Calculated properties

PBEsol gives CdHgTe2 (space group Pnma) a lattice constant a of 11.61 Å, a lattice constant b of 4.604 Å, a lattice constant c of 12.10 Å, a density of 5.838 g/cm³, a mean distance to the nearest neighbour of 2.759 Å and a shortest distance between two atoms of 2.758 Å. r²SCAN+D3(BJ) gives P substituting for Se (next to 3 Pt) in Sn3PtS6Se2 (space group P3m1) (1 in 6) a lattice constant a of 3.676 Å, a lattice constant c of 23.21 Å, a mean distance from the doped site to its 3 nearest neighbours of 2.316 Å and a change in volume per atom of -0.886 %. r2SCAN gives a Mo-for-Nb substitution in Cu4 Nb1 Rh1 (space group F-43m, No. 216) (1-in-4 replacement) a lattice constant a of 6.713 Å, a mean distance from the doped site to its 16 nearest neighbours of 2.803 Å and a change in volume per atom of -0.624 %. r²SCAN+D3(BJ) gives Hf3 Se8 Ta1 (space group P2/m, No. 10) a lattice constant a of 6.214 Å, a lattice constant b of 3.674 Å, a lattice constant c of 12.76 Å, a density of 7.686 g/cm³, a mean distance to the nearest neighbour of 2.632 Å and a β of the conventional cell of 90.03 °. r2SCAN predicts that a Ca-for-Na substitution (site 2 of 2) in Cl1 F6 Na3 Sn2 (space group R-3c, No. 167) (1-in-6 replacement) has a lattice constant a of 5.760 Å, a lattice constant c of 42.01 Å, a mean distance from the doped site to its 6 nearest neighbours of 2.333 Å and a change in volume per atom of -0.636 %. r2SCAN gives a Na-for-Hf substitution in Al3 Hf2 Ti2 (space group Cmmm, No. 65) (1-in-8 replacement) a lattice constant a of 5.266 Å, a lattice constant b of 9.117 Å, a lattice constant c of 5.155 Å, a mean distance from the doped site to its 15 nearest neighbours of 3.156 Å and a change in volume per atom of 0.624 %. r2SCAN gives an Al-for-Ni substitution (6-fold site) in Ni5 Sc1 (space group P6/mmm, No. 191) (Al doping level: 3.33%) a lattice constant a of 4.722 Å, a lattice constant c of 3.917 Å, a mean distance from the doped site to its 6 nearest neighbours of 2.411 Å and a change in volume per atom of 0.759 %. r²SCAN+D3(BJ) predicts that HfZrS2Se2 (space group P2/m) has a lattice constant a of 6.423 Å, a lattice constant b of 3.712 Å and a lattice constant c of 12.12 Å. r2SCAN predicts that Fe2 Mn1 Ni5 (space group C2/m, No. 12) has a lattice constant a of 7.795 Å, a lattice constant b of 3.619 Å and a lattice constant c of 7.272 Å. r²SCAN+rVV10 predicts that a Mo-for-Se substitution in beta-InSe (space group P63/mmc, No. 194) (1-in-16 replacement) has a lattice constant a of 4.014 Å, a lattice constant c of 16.32 Å, a mean distance from the doped site to its 3 nearest neighbours of 2.731 Å and a change in volume per atom of -4.162 %. r2SCAN gives an As-for-Ga substitution in MAX-phase Mo2GaC (1-in-8 replacement) a lattice constant a of 3.089 Å, a lattice constant c of 12.84 Å, a mean distance from the doped site to its 12 nearest neighbours of 2.873 Å and a change in volume per atom of -0.030 %. r2SCAN gives Pd5 Ti2 (space group P-1, No. 2) a lattice constant a of 4.689 Å, a lattice constant b of 6.715 Å and a lattice constant c of 7.208 Å.